First-principles data

Cs2ReFBr5 (space group I4mm), (100) surface, 14.9 Å film by PBEsol (remark: not the ground state) → E_vac − E_VBM 5.27 eV
orthorhombic ZnNbF6 (space group Immm, No. 71) by r²SCAN (remark: doubtful: the average over energy may be far from the value at the Fermi level itself, and can even change the other way) → average DOS within approximately ±0.4 eV of the Fermi level 1.022 states/eV per atom
tetragonal MoIr (space group P4/mmm, No. 123) by LDA (remark: doubtful: it includes the strain energy of another functional's geometry) → E_form -0.31 eV atom⁻¹
monoclinic InAl3P3As (space group Cm, No. 8), neutral indium-site vacancy (V_{In}), 48-site supercell by PBEsol → total spin moment m_s of the cell 0.997 μB, maximum local spin moment 0.319 μB
YPd6Cu6 (space group C2/m), Cd substituting for Pd (site 3 of 3), 1 in 12 by r²SCAN → substitutional energy 0.12 eV
orthorhombic Zr2CoRh2Ni3 (space group F222, No. 22) by PBEsol → mean separation ⟨d⟩ between cobalt and its 12 closest neighbors 2.660 Å
orthorhombic Al2PAs (100) surface (space group Pca21, No. 29), 6.8 Å slab by HSE06 → average nearest-neighbor distance ⟨d_NN⟩ 2.355 Å, film thickness measured between the outermost atomic centers 6.284 Å, minimum interatomic distance 2.302 Å
δ′-Ti2N, bismuth replacing titanium (Bi_{Ti}), 1 out of 20 by r2SCAN-L → average DOS within approximately ±0.4 eV of the Fermi level 0.591 states/eV per atom
tetragonal Nb2VMoCr8 (space group P-4m2, No. 115) by r²SCAN → V/N 13.1 Å³ per atom
hexagonal Nb2RhAl3 (space group P63/mmc, No. 194) by r²SCAN → V/N 15.4 Å³ per atom
orthorhombic V2Rh3 (001) surface (space group Immm, No. 71), 6.9 Å slab by r2SCAN+SOC → average DOS within approximately ±0.2 eV of the Fermi level 1.271 states/eV per atom
orthorhombic Sr4Cu4Bi3Sb (space group Imm2, No. 44) by r²SCAN → V/N 27.3 Å³ per atom
YbAuIn2 (space group Cmcm), (001) surface, 11.3 Å film by PBEsol → average nearest-neighbor distance ⟨d_NN⟩ 2.902 Å, film thickness measured between the outermost atomic centers 10.65 Å, minimum interatomic distance 2.786 Å
rhombohedral Li2MgMnF6 (space group R3, No. 146), cadmium replacing lithium (Cd_{Li}) (site 1 of 2), 1 out of 8 by PBEsol → total spin moment m_s of the cell 21 μB, maximum local spin moment 4.326 μB
rhombohedral Sc4HfAl2 (space group R-3m, No. 166) by r²SCAN → V/N 21.4 Å³ per atom
Ta2RuAl3 (space group P63/mmc), neutral Ru vacancy, 36-atom cell by MS1 → average DOS within approximately ±0.4 eV of the Fermi level 0.635 states/eV per atom